Simulation summary

| crystal | symmetry | system | functional | remark | result |
|---|---|---|---|---|---|
| amorphous Si2N2O network | - | reaction Si-O + H2 → Si-H + H-O of one molecule with one Si-O bond, at one 1.68 Å bond picked for a low product, with the attacked Si bonded to 3 O and 1 N, and the leaving O to 2 Si at an angle of 89° to the bond, before the molecule comes | r²SCAN+rVV10 | a learned potential made the glass | Bader effective charge of the Si being attacked 3.18 e; Bader charge q(O) of the leaving atom -1.63 e |
| 2H-MoS2 | P63/mmc | interstitial H, 2H polytype, at the measured lattice, charge -1, Cs symmetry, local vibrational mode: the 2nd highest of 3, a bend or wag of H across its bond to S | r2SCAN | - | deuterium isotopic shift Δν in the harmonic approximation (D substituted for the defect H) -218.7 cm^-1; harmonic H/D frequency ratio with the defect's H replaced by D 1.394; isotopic shift of the harmonic frequency on replacing ³²S with ³⁴S at one site 1.43 Å from the H atom of the defect -0.5 cm^-1 |
| removal of one iodine atom from an isolated CHFBrI molecule to leave CHFBr | - | - | CCSD(T)//ωB97X-D3(BJ) | not checked against measurements | D_0 2.07 eV |
| *HCOOH → *COOH + *H on Mo(110) predosed with oxygen to 10.7 atoms nm⁻² | - | periodic surface cell of 1.12 square nanometres | harmonic transition-state theory on r²SCAN+rVV10//rev-vdW-DF2 | the same calculation in rev-vdW-DF2 missed its lab check on clean surfaces' barriers; the layer has a lower arrangement that the search missed; the barrier may be far too high, as the path may not begin at the reactant's lowest pose; counts from the reactant's rearranged layer; the top may be too high, as its layer is in a higher form than the reactant's; any barrier to entering the layer is left out | log10 of the reactive sticking probability at 300 °C, assuming no blocking by the layer 0.0 |
| gas-phase dissociative ionization e⁻ + Ru(allyl)I(CO) → Ru(allyl)(CO) + I⁺ + 2 e⁻ | - | - | r²SCAN-D4//ωB97X-D3(BJ) | not checked against measurements; includes a large, rough spin-orbit shift | thermodynamic threshold (T = 0 K) 13.44 eV |
| gaseous HfF3 | - | - | PBE0-D3(BJ) | - | d_Hf-F (central atom-ligand bond) 1.890 Å; partial charge on the central Hf from IAO population analysis 1.50 e; Bader partial charge on the Hf centre 2.20 e |
| clean W(110) surface | - | reaction Mo(NMe2)4 → C8H23MoN4* + H* (by C-H scission; Mo(NMe2)4 = tetrakis(dimethylamido)molybdenum) at a full inhibitor layer of aniline (bound by aniline → C6H6N* + ½ H2; 2.0 per nm²), 1.48 nm² slab cell, gas phase at 10 Pa | transition-state theory on optB88-vdW//r²SCAN+rVV10 | not checked against measurements; an unconfirmed saddle; with estimated vibrations | k_B T² d ln k/dT for the reaction from the adsorbed state at 250 °C 0.58 eV; log10 of the forward rate constant from the adsorbed state (s⁻¹) at 250 °C 3.0; log10 of the rate constant of the reverse reaction in s⁻¹ at 250 °C 3.5; log10 of the probability of reaction per gas-surface collision at 250 °C -6.4 |
| amorphous phase of In-Ga-Zn-O with 1:1:4 cation stoichiometry | - | O atom (bonded to 4 Zn; 3.14 Å from the defect) at interstitial H (charge -1; as a hydroxyl; nearest metals Zn at 2.5 Å, Zn at 2.6 Å, In at 2.7 Å, In at 2.8 Å and Zn at 2.9 Å) | r2SCAN | not checked against measurements; a learned potential made the glass; it may ionize in a larger cell; metals trap two of the electrons, and in HSE06 such forms are almost never as stable as charge +1; without the cell's charged background, about 0.2 eV higher per unit of positive charge; with the core hole its sign may differ | O 1s binding energy shift without final-state effects, relative to the O average in the defect-free film 0.14 eV; defect-induced initial-state shift in the O 1s binding energy of the same atom -0.01 eV |
| clean Si(001)-(2×1) with rebonded SB steps | - | reaction SiH2Cl2(g) → SiHCl2* + H* (dissociative adsorption) at the two atoms of the upper terrace's last dimer (bare Si and bare Si), 4.73 nm² simulation cell | transition-state theory on r²SCAN+rVV10 | this method missed its lab check on barriers; the steps were kept buckled, though a level form with spins is lower in some methods | log10[k(800 °C)/s⁻¹], starting from the adsorbed state 10.1; log10[k(1000 °C)/s⁻¹], starting from the adsorbed state 10.4 |
| OH-terminated amorphous InGaZnO4 (6.9 OH nm⁻²) | - | reaction O-H* + Hf(NMe2)4 → O-Hf(NMe2)3* + HNMe2 (Hf(NMe2)4 = tetrakis(dimethylamido)hafnium), 1.16 nm² slab cell, gas phase at 10 Pa | transition-state theory on optB88-vdW//r²SCAN+rVV10 | r2SCAN+rVV10 missed its lab check on sticking probabilities; a lower path may exist; a lower, reacted state exists; one patch of a glass that a learned potential made; the slab has a lower form | k_B T² d ln k/dT for the reaction from the adsorbed state at 250 °C 0.78 eV; log10 of the forward rate constant from the adsorbed state (s⁻¹) at 250 °C 5.9; log10 of the rate constant of the reverse reaction in s⁻¹ at 250 °C 5.4; log10 of the probability of reaction per gas-surface collision at 250 °C 0.0 |
| silicon nitride wet-etch step in which aqueous H3O⁺ breaks the Si-N bond of the model cluster Si(NHSiH3)(NH2)2-NHSiH3 by acid hydrolysis | - | with 3 extra explicit water molecules and 1 M etchant, via an associative route | r²SCAN-D4/SMD//B3LYP-D4 | this method missed its lab check; probably overstates the barrier, as another protonated group would leave first; ωB97M-V's Si-N barriers are far below those from measured etch rates | largest free energy barrier at 25 °C measured from the reactants or any preceding minimum 56.7 kJ mol⁻¹; log10 of the Eyring rate constant per bond (s⁻¹) at 25 °C and 1 M etchant 2.9 |
| bare (0001)-oriented β-Si3N4 surface | - | N atom (in C3H8N; bonded to 2 C, and to Si of the surface) of the adsorbed product of the step Hf(NEtMe)4 → Hf(NEtMe)3* + NEtMe*, adsorption density 0.67 nm⁻² | HSE06 ΔSCF on r²SCAN+rVV10 geometries | its lab check passed, but had no case like this; the surface is metastable, as it has a lower form; the product may have lower forms | E_B(N 1s) (adsorbate-free surface E_vac = 0, calibrated to one experimental line) 403.41 eV; XPS chemical shift of N 1s from the substrate component 0.75 eV |